Simulation summary

Y-substituted polar orthorhombic ZrO₂ with Y on 12.5% of cation sites and 3.12% of the O sites vacant to compensate it, (111) film, 0% biaxial strain, one Zr₂₈Y₄O₆₂ SQS by r2SCAN+rVV10 (remark: not checked against measurements; a more distorted form of the stress-free polar phase is lower) → average clamped static dielectric constant 25.9, through-thickness static dielectric constant at fixed strain 24.9, average ion-clamped dielectric constant ε∞ 4.85, ε11^S (static, a = long axis) 20.7, ε22^S (static) 25.5, static dielectric constant along the polar c axis at fixed strain 31.6